{"formula": "HgCdSTe", "sg": "R3m", "case": "+1% biaxial strain in the (0001) plane", "xc": "rev-vdW-DF2", "calculated electronic band gap [eV]": 0.00}
{"formula": "CoPb", "sg": "C2/m", "xc": "HSE12", "calculated electronic band gap [eV]": 0.00}